Calculated properties

| Crystal | Case | Theory | Remark | Core-level In 3d5/2 binding-energy shift (relative to the substrate's own line) [eV] |
|---|---|---|---|---|
| bixbyite-phase In2O3(111) after hydroxylation, with 3.4 OH/nm² in bridging positions | surface In atom (bonded to 6 O; 1.7 Å below the adsorbate-free surface's top heavy atom) beside reacted HCl (split into Cl (on In) and H (on O)), coverage 0.56 × 10¹⁴ cm⁻² | HSE06 ΔSCF on r2SCAN+rVV10 geometries | its lab check passed, but had no case like this; other products may be lower | 0.40 |